DFT results

We ran DFT-r2SCAN on Mg_Si at the C-core Lomer edge dislocation in cubic CSi [F-43m, no. 216] (Burgers vector 1/2⟨110⟩, line along ⟨110⟩, glide plane (001), core structure: 5/7 ring, one defect per 12.3 Å of line) (remark: not checked against measurements; the crystal between the cell's cores is strongly sheared) and found that its charge transition level ε(-1/-2) at the dislocation core, relative to the bulk VBM is 0.87 eV, its ε(+1/0) − E_VBM in the bulk is 0.21 eV, its ε(0/-1) − E_VBM in the bulk is 0.53 eV and its ε(-1/-2) − E_VBM in the bulk is 1.00 eV.